Computed values

| compound | space group | theory | remark | result |
|---|---|---|---|---|
| CsCdTlCl6 | P312 | LDA | - | volume 32.2 Å³/atom |
| SrAgO2 | C2/m | r2SCAN | doubtful | static permittivity 17.4 |